{"formula": "clean (0001) facet of Ru", "case": "reaction C4H11OSi* + H2 → SiMe3(OMe) + H* at a full inhibitor layer of methoxytrimethylsilane (bound by SiMe3(OMe) → SiC4H11O* + ½ H2; 2.5 per nm²), 1.57 nm² supercell, gas pressure 10 Pa", "xc": "transition-state theory on optB88-vdW//r2SCAN+rVV10", "remark": "r2SCAN+rVV10 missed its lab check on layers' densities and losses; some of the layer's molecules broke further as it was packed", "Ea,des of the gaseous product at 250 °C (Arrhenius) [eV]": 0.81, "log10 of the desorption rate constant of the gaseous product in s⁻¹ at 250 °C": 10.2}
{"formula": "OH-terminated amorphous HfO₂ (6.7 OH nm⁻²)", "case": "reaction O-H* + Hf(OtBu)4 → O-Hf(OtBu)3* + tBuOH (Hf(OtBu)4 = tetrakis(tert-butoxo)hafnium) at a full inhibitor layer of (dimethylamino)trimethylsilane (bound by SiMe3(NMe2) + H* → SiC3H9* + C2H7N; 2.5 per nm²), 1.19 nm² supercell, gas pressure 10 Pa", "xc": "transition-state theory on r2SCAN+rVV10", "remark": "not checked against measurements; a surface atom is drawn up, over an unknown barrier; an unconfirmed saddle; one patch of a glass that a learned potential made; the top may be a constrained point on the way into the layer; with estimated vibrations", "log10(k_rev/s⁻¹) at 250 °C": 11.1, "log10 of the probability of reaction per gas-surface collision at 250 °C": -15.4}
{"formula": "bare TiN(100)", "case": "RuO4 adsorbed on a full inhibitor layer of butyltrihydroxysilane (bound by Si(nBu)(OH)3 → SiC4H11O3* + ½ H2; 5.6 per nm²), 1.78 nm² cell, gas at 10 Pa", "xc": "transition-state theory on rev-vdW-DF2//r2SCAN+rVV10", "remark": "not checked against measurements; with estimated vibrations", "log10 of the equilibrium fractional coverage of the molecular (non-dissociated) precursor state at 250 °C, ignoring its reactions": -7.6}
{"formula": "methylated amorphous SiO2 (a model of SiOCH), with 2.8 Si-CH3 and 1.4 OH per nm², carrying the product of O-H* + Mo(cht)(CO)3 → O-Mo(CO)3(cht·H)*", "case": "reaction Mo(CO)3(cht·H)* + H2 → Mo(CO)2(cht·H)(H2)* + CO, surface cell area 1.45 nm²", "xc": "r2SCAN+rVV10", "remark": "not checked against measurements; an unconfirmed saddle; one patch of a glass that a learned potential made; the ligand could probably leave far faster unaided; the precursor's own reaction is doubtful; the slab may have a lower form", "barrier height measured from the adsorbed state [eV]": 0.96, "apparent barrier (transition state vs. separated reactants) [eV]": 0.89}
{"formula": "bare W(110)", "case": "bis(tert-butylimido)bis(dimethylamido)molybdenum adsorbed on a full inhibitor layer of aniline (bound by aniline → C6H6N* + ½ H2; 2.7 per nm²), 1.48 nm² cell", "xc": "optB88-vdW//r2SCAN+rVV10", "remark": "not checked against measurements", "molecular ΔE_ads (negative for binding) [eV]": -1.28}
{"formula": "clean (111) facet of Cu", "case": "reaction HfCp2Me2 → HfC11H13* + CH3* (HfCp2Me2 = bis(cyclopentadienyl)dimethylhafnium) at a full inhibitor layer of butanethiol (bound by BuSH → C4H9S* + ½ H2; 6.1 per nm²), less one molecule per cell,, surface cell area 1.48 nm²", "xc": "r2SCAN+rVV10", "remark": "not checked against measurements; a surface atom is drawn up, over an unknown barrier; from a constrained structure, not a true saddle; the inhibitors move aside, over an unknown barrier", "apparent barrier (transition state vs. separated reactants) [eV]": 4.89, "barrier height measured from the adsorbed state [eV]": 5.52, "transition-state energy difference between the inhibited and uninhibited surfaces (inhibited − uninhibited, each at its best site) [eV]": 5.22}